Computed values

Q: What does DFT (PBEsol) give for a single S adatom on Hf(0001)?
A: The shortest distance to an Hf atom at the transition state of the lowest-barrier hop is 2.45 angstrom, the perpendicular height at the transition state for the most favourable hop, referenced to the clean surface's highest atom is 1.71 angstrom and the magnitude of the Hirshfeld atomic spin population N↑ − N↓ of the adatom at the easiest hop's saddle point is 0.00 μ_B.